Simulation summary

monoclinic CaNi$_3$P$_2$ [C2/m, no. 12]; r2SCAN; unscreened plasma frequency: 3.05 eV; r.m.s. Fermi speed: 3.09 ×10⁵ m/s; product of electrical resistivity ρ and carrier mean free path λ: 17.6 ×10⁻¹⁶ Ω m²; min. plasma freq.: 2.55 eV; maximum Drude plasma frequency: 3.73 eV; ρλ along the most favorable axis: 13.0 ×10⁻¹⁶ Ω m²
cubic BaPt$_4$In [F$\bar{4}$3m, no. 216]; r2SCAN; unscreened plasma frequency: 3.73 eV; r.m.s. Fermi speed: 5.89 ×10⁵ m/s; product of electrical resistivity ρ and carrier mean free path λ: 21.3 ×10⁻¹⁶ Ω m²
orthorhombic La$_2$YAl$_2$ [Immm, no. 71]; r2SCAN; unscreened plasma frequency: 3.13 eV; r.m.s. Fermi speed: 4.27 ×10⁵ m/s; product of electrical resistivity ρ and carrier mean free path λ: 22.2 ×10⁻¹⁶ Ω m²; min. plasma freq.: 2.74 eV; maximum Drude plasma frequency: 3.32 eV; ρλ along the most favorable axis: 19.7 ×10⁻¹⁶ Ω m²
hexagonal W$_2$Co$_3$P [P6$_3$/mmc, no. 194]; r2SCAN; unscreened plasma frequency: 3.14 eV; r.m.s. Fermi speed: 2.32 ×10⁵ m/s; product of electrical resistivity ρ and carrier mean free path λ: 12.7 ×10⁻¹⁶ Ω m²; min. plasma freq.: 2.96 eV; maximum Drude plasma frequency: 3.48 eV; ρλ along the most favorable axis: 10.6 ×10⁻¹⁶ Ω m²